Computed values

amorphous HfO2 with 6.7 OH per nm², reaction [C6H4N3]* + HfCp(NMe2)3 → NMe2* + [C6H4N3]Hf(C5H5)(NMe2)2* (HfCp(NMe2)3 = (cyclopentadienyl)tris(dimethylamido)hafnium) at a full inhibitor layer of benzotriazole (bound by benzotriazole + OH* → C6H4N3* + H2O; 4.2 per nm²), 1.19 nm² cell by optB88-vdW//r²SCAN+rVV10 (remark: not checked against measurements; a product has no bond to the surface, and might desorb; one patch of a glass that a learned potential made) => adsorbed-product state energy with respect to the isolated reactants -0.83 eV
bare W(110), reaction HfI4 → HfI4* (between the inhibitors) at a full inhibitor layer of bis(dimethylamino)dimethylsilane (bound by SiMe2(NMe2)2 → SiC4H12N* + C2H6N*; 1.3 per nm²), 1.48 nm² cell, gas at 10 Pa by transition-state theory on rev-vdW-DF2//r²SCAN+rVV10 (remark: not checked against measurements; from a constrained structure, not a true saddle; the inhibitors move aside, over an unknown barrier; the top may be a constrained point on the way into the layer; with estimated vibrations) => log10 of the net rate per site in s⁻¹ at 250 °C, ignoring competing reactions -9.7, log10 of the net rate per site in s⁻¹ at 350 °C, ignoring competing reactions -8.4
bare Ru(0001), reaction Hf(NMe2)4 → Hf(NMe2)3* + NMe2* (Hf(NMe2)4 = tetrakis(dimethylamido)hafnium) at a full inhibitor layer of phenol (bound by phenol → C6H5O* + ½ H2; 2.5 per nm²), less one molecule per cell,, 1.57 nm² cell, gas at 10 Pa by transition-state theory on rev-vdW-DF2//r²SCAN+rVV10 (remark: not checked against measurements; the inhibitors move aside, over an unknown barrier; with estimated vibrations) => log10 of the net rate per site in s⁻¹ at 150 °C, ignoring competing reactions -6.1, log10 of the net rate per site in s⁻¹ at 250 °C, ignoring competing reactions -6.2, log10 of the net rate per site in s⁻¹ at 350 °C, ignoring competing reactions -6.3
bare TiN(100), H2 adsorbed on a full inhibitor layer of iodoethane (bound by EtI → C2H5* + I*; 1.7 per nm²), 1.78 nm² cell, gas at 10 Pa by transition-state theory on rev-vdW-DF2//r²SCAN+rVV10 (remark: r2SCAN+rVV10 missed its lab check on layers' densities and losses) => log10 of the equilibrium site occupancy (fraction of sites) by the intact molecule at 250 °C, neglecting reactions -8.4
α-cristobalite SiO2(101) with 4.9 Cl per nm², MoCl5 adsorbed, 1.63 nm² cell by HSE06-D3(BJ)//r²SCAN+rVV10 (remark: not checked against measurements) => adsorption energy of the intact molecule, negative when bound -0.54 eV
bare Cu(110), reaction [C4H9S]* + MoO2Cl2 → Cl* + [C4H9S]MoO2Cl at a full inhibitor layer of butanethiol (bound by BuSH → C4H9S* + ½ H2; 5.6 per nm²), 1.08 nm² cell, gas at 10 Pa by transition-state theory on optB88-vdW//r²SCAN+rVV10 (remark: not checked against measurements; a lower path may exist; from a constrained structure, not a true saddle; the top may be a constrained point on the way into the layer; with estimated vibrations) => log k (base 10, k in s⁻¹) for the surface reaction from the adsorbed state at 400 °C -7.5